Calculated properties

| Crystal | Space group | System | Functional | γ_surf [J/m2] |
|---|---|---|---|---|
| Mn4TiTc3O12 | R3c | (10-11) surface | r2SCAN+U | 1.3 |
| FeIr3 | I-43m | (111) surface | r2SCAN | 2.3 |